compound & space group & case & functional & calculated E$_{gap}$ [eV] \\
\hline
RuIrGe2 & Pmn21 & (010) surface, 5.9 Å film & GGA-PBEsol & 0.00 \\
Sc3AlN4 & Pmmm & - & AM05 & 0.21 \\
Ru2Ir & C2/m & (001) surface, 6.2 Å film & GGA-PBE & 0.00 \\
TiGe$_{2}$O$_{6}$(001) surface & #5 & 11.6 Å film & DFT-LDA & 3.49 \\
ScGaN2 & P3m1 & (11-20) surface, 8.4 Å film & GGA-PBEsol & 1.86 \\
Li$_{2}$NbBiO$_{6}$(11-20) surface & #148 & 10.4 Å film & r²SCAN & 1.42 \\
ordered AlP$_{0.5}$As$_{0.5}$(11-20) surface & #156 & 11.9 Å film & HSEsol & 2.27 \\
Ca$_{2}$SeO & #123 & - & HSEsol & 3.14 \\